Computed values

Compound	Space group	Case	Method	Result
TiZr2SSe5	Cm	at 2 GPa	r²SCAN+D3(BJ)	V/N 22.7 Å3/atom
VMoP2I2	P-6m2	at 1 GPa	GGA-PBEsol	D(E) averaged from about 0.2 eV below to about 0.2 eV above EF 1.579 states/eV per atom; spin polarization near the Fermi level -0.20 %; maximum spin magnetic moment on a single atom 0.158 Bohr magnetons
FeMnO3	R3c	at 3 GPa	r²SCAN	D(E) averaged from about 0.2 eV below to about 0.2 eV above EF 0.559 states/eV per atom; spin polarization near the Fermi level -31.50 %; maximum spin magnetic moment on a single atom 3.956 Bohr magnetons
Sn2Ge5S7	C2/m	-	PET-OMAD-S (machine-learned potential)	B0 57 GPa
SnMgO2	P4mm	-	revPBE+D3	formation energy from the elements -1.72 eV/atom
RbSbP2	Fd-3m	-	LDA	formation energy from the elements 0.64 eV/atom
Zr2Hf5N7	C2/m	-	PET-OMAD-S (machine-learned potential)	B0 259 GPa
TaNbN2	Imm2	+3% uniaxial strain along [001], other dimensions held	GGA-PBE	strain energy Es 16.89 meV atom⁻¹; longitudinal stress in uniaxial tension (+) or compression (−) 16.75 GPa